{"compound": "tantalum(IV) sulfide", "system": "2D form", "method": "PBEsol", "highest Gamma-point phonon wavenumber of the calculated cell [1/cm]": 393.3}
{"compound": "Sn2Si6Ge3C5", "space_group": "Imm2", "method": "MACE-MPA-0 (machine-learned potential)", "highest Gamma-point phonon wavenumber of the calculated cell [1/cm]": 597.6, "excess enthalpy over a mechanical mixture of Amm2 SnSi3Ge4 and Amm2 SnSi3C4 [meV/atom]": 308.4}
{"compound": "BaPbTiSnO6", "space_group": "F-43m, cubic", "method": "PBE+U", "highest Gamma-point phonon wavenumber of the calculated cell [1/cm]": 743.1}
{"compound": "rock-salt CaTe", "space_group": "Fm-3m", "method": "PBEsol", "highest Gamma-point phonon wavenumber of the calculated cell [1/cm]": 172.3}
{"compound": "InGaAs2", "space_group": "Cm, monoclinic", "method": "r²SCAN", "highest Gamma-point phonon wavenumber of the calculated cell [1/cm]": 248.1}
{"compound": "Ga4SbP3", "space_group": "P-43m, cubic", "method": "PBE", "highest Gamma-point phonon wavenumber of the calculated cell [1/cm]": 323.9}
{"compound": "InAlN2", "space_group": "R3m, rhombohedral", "method": "PET-OMAD-S (machine-learned potential)", "highest Gamma-point phonon wavenumber of the calculated cell [1/cm]": 711.6}
{"compound": "In3Sn", "space_group": "I4/mmm, tetragonal", "method": "PBE", "highest Gamma-point phonon wavenumber of the calculated cell [1/cm]": 101.6}
{"compound": "Sr2ZrTiO6", "space_group": "Fm-3m, cubic", "method": "PBEsol+U", "highest Gamma-point phonon wavenumber of the calculated cell [1/cm]": 844.8}
{"compound": "AlGaP2", "space_group": "P-4m2, tetragonal", "method": "PBE", "highest Gamma-point phonon wavenumber of the calculated cell [1/cm]": 423.4, "excess enthalpy over a mechanical mixture of F-43m AlP and F-43m GaP [meV/atom]": 3.082}
{"compound": "cubic hafnium dioxide", "method": "PBEsol", "highest Gamma-point phonon wavenumber of the calculated cell [1/cm]": 701.8}
{"compound": "Pb2SeS", "space_group": "P4/mmm, tetragonal", "method": "PET-OMAD-S (machine-learned potential)", "highest Gamma-point phonon wavenumber of the calculated cell [1/cm]": 92.29}
{"compound": "ZrTa3C4", "space_group": "Pm-3m, cubic", "method": "MACE-MPA-0 (machine-learned potential)", "highest Gamma-point phonon wavenumber of the calculated cell [1/cm]": 643.1, "excess enthalpy over a mechanical mixture of Fm-3m TaC and Fm-3m ZrC [meV/atom]": -26.89}
{"compound": "Na3LiCl4", "space_group": "P-43m, cubic", "method": "PBE", "highest Gamma-point phonon wavenumber of the calculated cell [1/cm]": 295.4}
{"compound": "KCuBi2O6", "space_group": "R32, rhombohedral", "method": "SevenNet-l3i5 (machine-learned potential)", "highest Gamma-point phonon wavenumber of the calculated cell [1/cm]": 541.7}
{"compound": "potassium hydrogen fluoride", "space_group": "I4/mcm, tetragonal", "method": "LDA", "highest Gamma-point phonon wavenumber of the calculated cell [1/cm]": 1752}
{"compound": "AlBP2", "space_group": "P-4m2", "method": "LDA", "highest Gamma-point phonon wavenumber of the calculated cell [1/cm]": 674.0}
{"compound": "cubic cadmium telluride", "method": "PBEsol", "highest Gamma-point phonon wavenumber of the calculated cell [1/cm]": 147.5}
{"compound": "Co4SiGe3", "space_group": "R3, rhombohedral", "method": "r²SCAN", "highest Gamma-point phonon wavenumber of the calculated cell [1/cm]": 395.5, "excess enthalpy over a mechanical mixture of P213 CoSi and P213 CoGe [meV/atom]": 20.05}
{"compound": "TiFeCo2", "space_group": "Fm-3m, cubic", "method": "PBEsol", "highest Gamma-point phonon wavenumber of the calculated cell [1/cm]": 271.3, "maximum site-projected spin moment [μB]": 2.734, "direction-averaged Drude plasma frequency [eV]": 4.660, "ρ × λ (directional average) [10⁻¹⁶ Ω m²]": 8.497, "excess enthalpy over a mechanical mixture of Pm-3m TiCo and Pm-3m FeCo [meV/atom]": 0.332}
{"compound": "tungsten sulfoselenide", "space_group": "Cm, monoclinic", "method": "PET-OMat-S+D3(BJ) (machine-learned potential)", "highest Gamma-point phonon wavenumber of the calculated cell [1/cm]": 410.6, "excess enthalpy over a mechanical mixture of R3m WS2 and R3m WSe2 [meV/atom]": -4.605}
{"compound": "Cd2TeSe", "space_group": "P-4m2, tetragonal", "method": "PBE", "highest Gamma-point phonon wavenumber of the calculated cell [1/cm]": 158.6, "excess enthalpy over a mechanical mixture of F-43m CdTe and F-43m CdSe [meV/atom]": 13.76}
{"compound": "HfTiO4", "space_group": "Pmc21", "method": "PBEsol", "highest Gamma-point phonon wavenumber of the calculated cell [1/cm]": 979.7}
{"compound": "CaMgF4", "space_group": "P4/mmm", "method": "PBE+D3", "remark": "doubtful", "highest Gamma-point phonon wavenumber of the calculated cell [1/cm]": 618.2}